{"compound": "amorphous SrO-SiO₂-Al₂O₃ (molar ratio 55.6:33.3:11.1)", "method": "r2SCAN meta-GGA", "remark": "a learned potential made the glass", "E_form [eV atom⁻¹]": -3.181}
{"compound": "amorphous HfO₂-SiO₂-TiO₂ (molar ratio 50:36:14)", "method": "r2SCAN meta-GGA", "remark": "a learned potential made the glass", "static dielectric constant ε0": 11.8}